At the DFT-HSE06 level, a substitutional Fe impurity at the Ga site paired with a native N interstitial in GaN (charge +1, spin 5/2, about C1 symmetry, nucleus: Ga with 4 N at 1.89 to 1.91 Å, 3.63 Å from the atom with the most spin) (remark: a state with opposed spins is lower; not HSE06's ground state) shows an e²qQ/h for ⁶⁹Ga of 47.2 MHz, a ηQ of 0.08, a Voronoi spin population of the atom of -0.013 electrons, a s-orbital spin population in the atom's PAW sphere of -0.004 electrons, a local p-channel spin population (PAW-sphere projection) of -0.020 electrons and a d-projected spin magnetization within the atom's PAW sphere of 0.001 electrons.
At the DFT-HSE06 level, a substitutional Li impurity at the Ga site paired with a substitutional Li impurity at the Ga site in monoclinic Ga2O3 (charge -1, spin 1/2, on the Ga site with 4 O at a mean 1.84 Å and the Ga site with 4 O at a mean 1.84 Å, about C2 symmetry, nucleus: Ga with 4 O at 1.83 to 1.86 Å, 1.84 Å from the atom with the most spin, mean of 2 alike) shows an e²qQ/h for ⁶⁹Ga of -15.0 MHz, a ηQ of 0.56, a Voronoi spin population of the atom of -0.004 electrons, a s-orbital spin population in the atom's PAW sphere of -0.004 electrons, a local p-channel spin population (PAW-sphere projection) of -0.005 electrons and a d-projected spin magnetization within the atom's PAW sphere of 0.004 electrons.